LDA predicts that a rutile cell of 8 TiO₂ formula units in which 1 Al and 1 Ta occupy Ti sites (most stable candidate in the search, +2% biaxially strained (001) layer with monoclinic Cm symmetry) (remark: not checked against measurements) has a computed band gap of 2.0 eV.
HSE06 on r2SCAN+rVV10 geometries predicts that (Al, Ge)-codoped ZrO₂ in the antipolar Pbca structure (6.25% and 3.12% cation substitution, respectively, with compensating vacancies at 1.56% of O sites) (σ = 0, single SQS configuration, Zr₂₉Al₂GeO₆₃) (remark: not checked against measurements) has a computed band gap (counting any defect levels) of 5.1 eV.
HSE06 gives wurtzite Ga0.75Sc0.25N with In on 8.33% of the cation sites (stress-free, one quasi-random Ga32Sc12In4N48 cell) (remark: this method missed its lab check) a computed band gap (counting any defect levels) of 3.3 eV.
HSE06 on r2SCAN+rVV10 geometries gives wurtzite Al₀.₈₃Sc₀.₁₇N with 12.5% In on the cation sublattice (σ = 0, single SQS configuration, Al₃₄Sc₈In₆N₄₈) (remark: this method missed its lab check) a computed band gap (counting any defect levels) of 4.2 eV.
r2SCAN gives (Y, Gd)-codoped HfO₂ in the antipolar Pbca structure (3.12% and 3.12% cation substitution, respectively, with compensating vacancies at 1.56% of O sites) (σ = 0, single SQS configuration, Hf₃₀YGdO₆₃) (remark: not checked against measurements; 4f levels left out) a computed band gap (counting any defect levels) of 4.0 eV.
HSE06 on r2SCAN+rVV10 geometries predicts that cerium-doped ZrO₂ in the polar Pca2_1 phase, Ce on 9.38% of cation sites (unstressed, one Zr₂₉Ce₃O₆₄ SQS, uniform polarization inversion, SA-type oxygen displacement across the cation planes, Pbcm structure on the path) has a computed band gap (at the transition state) of 3.9 eV.
HSE06 on r2SCAN+rVV10 geometries gives Pca2₁ HfO₂ with 3.12% Ca on cation sites, compensated by vacancies on 1.56% of O sites ((001) layer under equibiaxial strain of +3%, one Hf₃₁CaO₆₃ special quasi-random cell, domain-wall-free switching through Pbcm with oxygen displaced across the cation layers) a computed band gap (at the transition state) of 4.5 eV.
r2SCAN predicts that wurtzite Ga₀.₇₅Sc₀.₂₅N with 4.17% Y on the cation sublattice (σ = 0, single SQS configuration, Ga₃₄Sc₁₂Y₂N₄₈) (remark: the same calculation in HSE06 missed its lab check) has a computed band gap (counting any defect levels) of 2.8 eV.
HSE06 on r2SCAN+rVV10 geometries predicts that P42/nmc tetragonal ZrO₂, Ba on 9.38% of cation sites, compensating O vacancies on 4.69% of O sites (σ = 0, single SQS configuration, Zr₂₉Ba₃O₆₁) (remark: not checked against measurements; the tetragonal cell is distorted, and is tetragonal only on average) has a computed band gap (counting any defect levels) of 5.2 eV.
LDA gives CaTiO₃ perovskite with 1 Ca on Ti sites and 1 oxygen vacancy per 8 f.u. (lowest in energy of the arrangements tried, cell shape and volume relaxed, space group P1) (remark: not checked against measurements) a computed band gap of 2.2 eV.
r2SCAN+rVV10 gives perovskite SrTiO₃ with 1 Y_Ti and 1 Nb_Ti substitutions in 8 formula units (lowest in energy of the arrangements tried, cell shape and volume relaxed, space group P1) (remark: not checked against measurements) a computed band gap of 2.5 eV.
HSE06 on r2SCAN+rVV10 geometries gives wurtzite ZnO with uncompensated vacancies on 4.17% of the O sites (stress-free, Zn48O46 cell, uniform polarization reversal through the layered hexagonal structure) a computed band gap (at the transition state) of 2.4 eV.
PBEsol gives monoclinic Hf₀.₂₅Zr₀.₇₅O₂ (P21/c) with uncompensated O vacancies on 3.12% of O sites (σ = 0, single SQS configuration, Zr₂₄Hf₈O₆₂) (remark: not checked against measurements) a computed band gap (counting any defect levels) of 0.7 eV.
HSE06 on r2SCAN+rVV10 geometries gives P42/nmc tetragonal ZrO₂, Zn on 3.12% of cation sites, compensating O vacancies on 1.56% of O sites (σ = 0, single SQS configuration, Zr₃₁ZnO₆₃) (remark: not checked against measurements) a computed band gap (counting any defect levels) of 5.6 eV.
optB86b-vdW predicts that a 5-layer stack of WS2 in AbA CaC AbA BcB CbC stacking (site order: bottom to top, uppercase = anion) (remark: not checked against measurements) has a computed band gap of 1.1 eV.
DD-PBE0 on r2SCAN+rVV10 geometries predicts that the rutile phase of TiO₂ ((001)-oriented film strained by 50% of its lattice mismatch with RuO₂, P42/mnm phase) (remark: not checked against measurements) has a computed band gap of 3.0 eV.
HSE06 on r2SCAN+rVV10 geometries predicts that a 3-layer stack of GaS in AbbA BccB AbbA stacking (site order: bottom to top, uppercase = anion) (remark: not checked against measurements) has a computed band gap of 2.7 eV.
HSE06 on r2SCAN+rVV10 geometries predicts that Ti-doped monoclinic HfO₂ (P21/c) with 37.5% of cation sites substituted (σ = 0, single SQS configuration, Hf₂₀Ti₁₂O₆₄) (remark: not checked against measurements) has a computed band gap (counting any defect levels) of 4.2 eV.
LDA gives monoclinic (P21/c) HfO₂ where La and Al occupy 6.25% and 6.25% of the cation sites and compensating vacancies occupy 3.12% of the O sites (σ = 0, single SQS configuration, Hf₂₈La₂Al₂O₆₂) (remark: not checked against measurements) a computed band gap (counting any defect levels) of 4.0 eV.
HSE06 on r2SCAN+rVV10 geometries gives wurtzite Al0.75Sc0.25N with Ga on 25% of the cation sites (stress-free, one quasi-random Al24Sc12Ga12N48 cell, uniform polarization reversal through the layered hexagonal structure) a computed band gap (at the transition state) of 3.2 eV.
HSE06 gives the tetragonal P42/nmc phase of ZrO₂ with La on 6.25% of the cation sublattice, 1.56% of O sites vacant for charge compensation and a further 1.56% vacant without compensation (σ = 0, single SQS configuration, Zr₃₀La₂O₆₂) (remark: not checked against measurements; the tetragonal cell is distorted, and is tetragonal only on average) a computed band gap (counting any defect levels) of 2.2 eV.
HSE06 on r2SCAN+rVV10 geometries gives Pca2_1 HfO₂:(La,Ce) with 6.25% La and 3.12% Ce on the cation sublattice and 1.56% charge-compensating V_O on the O sublattice (stress-free, single Hf₂₉La₂CeO₆₃ special quasirandom structure, lowest-barrier path found without constraints for polarization reversal in 32 formula units) (remark: the saddle is unconfirmed) a computed band gap (at the transition state) of 4.0 eV.
r2SCAN gives Ti-substituted ZrO₂ with the tetragonal P42/nmc structure and an Ti cation fraction of 6.25% (-3% biaxial strain relative to the polar phase's (111) plane, lowest-energy orientation for this phase, one Zr₃₀Ti₂O₆₄ SQS cell) (remark: not checked against measurements; the tetragonal cell is distorted, and is tetragonal only on average) a computed band gap (counting any defect levels) of 3.8 eV.
DD-PBE0 on r2SCAN+rVV10 geometries predicts that Pb-doped Sr₃Ti₂O₇ (Ruddlesden-Popper phase, 1 Sr replaced per 2 formula units) (SG P1, stress = 0) (remark: not checked against measurements) has a computed band gap of 2.7 eV.